When Bi3 In4 Sb1 (P-43m) is calculated with DFT (r2SCAN), the transverse speed of sound in a polycrystal is 1.631 km/s and the elastic Debye temperature is 161.6 K. When Bi1 O2 Se1 Y1 (Cmcm) is calculated with MACE-MPA-0 (machine-learned potential), the transverse speed of sound in a polycrystal is 1.659 km/s and the elastic Debye temperature is 210.3 K. When Al2 C3 Cr6 Ga1 (C2/m) is calculated with MACE-MPA-0 (machine-learned potential), the transverse speed of sound in a polycrystal is 4.040 km/s and the elastic Debye temperature is 602.4 K. When Ba1 Lu4 O8 Pb1 (Amm2) is calculated with DFT-PBEsol, the transverse speed of sound in a polycrystal is 2.135 km/s and the elastic Debye temperature is 293.0 K. We ran DFT (r2SCAN) on Ge1 Hf1 O8 Sn2 (C2/m) and found that its transverse speed of sound in a polycrystal is 3.831 km/s and its elastic Debye temperature is 563.9 K. When Cd4 Hg1 S1 Se1 Te3 (Cm) is calculated with Stillinger-Weber (force field), the transverse speed of sound in a polycrystal is 1.930 km/s and the elastic Debye temperature is 204.9 K. When Cu1 O5 Sr3 Zn1 (Imm2) is calculated with DFT-PBEsol, the transverse speed of sound in a polycrystal is 3.220 km/s and the elastic Debye temperature is 443.4 K. When Al2 As1 In1 P1 Sb1 (C2) is calculated with revPBE0, the transverse speed of sound in a polycrystal is 2.926 km/s and the elastic Debye temperature is 327.3 K. When B1 C2 Mg2 (I4/mmm) is calculated with DFT (r2SCAN), the transverse speed of sound in a polycrystal is 4.515 km/s and the elastic Debye temperature is 666.7 K. We ran DFT-PBEsol on CsRbS2 (Imm2) and found that its transverse speed of sound in a polycrystal is 1.238 km/s and its elastic Debye temperature is 122.7 K. We ran DFT-PBEsol on Cd1 Pb3 S4 (Pm-3m) and found that its transverse speed of sound in a polycrystal is 2.072 km/s and its elastic Debye temperature is 237.6 K. When As4 Ba4 Cd1 Zn1 (Cm) is calculated with DFT-PBEsol, the transverse speed of sound in a polycrystal is 1.978 km/s and the elastic Debye temperature is 209.5 K.